Simulation summary

When the initial uptake of tetrakis(dimethylamido)hafnium after the inhibitor chlorotrimethylsilane (100 Pa; a layer with a one-molecule gap in each cell wherever it stays) on adsorbate-free W(110) against non-crystalline Si$_{3}$N$_{4}$ with 4.3 NH$_{2}$ and 4.3 NH per square nanometre (precursor at 10 Pa) is calculated with transition-state theory on r2SCAN+rVV10 (no better than guessing on published processes) (remark: this method missed its lab check on sticking probabilities; first steps on ideal surfaces, not a film's selectivity; one patch of a glass that a learned potential made; the slab has a lower form; this approach missed its lab check on selectivity; uptake on W(110) may be too high), the lg of the substrate-to-substrate uptake rate ratio, W(110) divided by Si$_{3}$N$_{4}$, T = 150 °C is 0.8, the lg of the substrate-to-substrate uptake rate ratio, W(110) divided by Si$_{3}$N$_{4}$, T = 250 °C is 2.3 and the lg of the substrate-to-substrate uptake rate ratio, W(110) divided by Si$_{3}$N$_{4}$, T = 350 °C is 3.5.